LAK on r²SCAN geometries gives an In atom (with a share of the trapped electrons; neighbours O at 2.17, 2.21, 2.25 and 2.27 Å; nearest metal Ga at 2.74 Å; 1.7 Å from the defect) at an O vacancy (charge 0; the missing O was bonded to 1 In, 1 Ga and 2 Zn; nearest metals In at 1.7 Å, Ga at 1.7 Å, Zn at 2.4 Å, Zn at 2.8 Å and In at 3.6 Å) in amorphous InGaZnO4 (remark: such values missed their lab check, which had only other elements; a learned potential made the glass) an indium-115 quadrupolar coupling C_Q of 150 MHz and an asymmetry parameter η of the electric field gradient tensor of 0.59.